α-Na2B4O7 in P-1 by HSE06 hybrid DFT -> computed bandgap 6.49 eV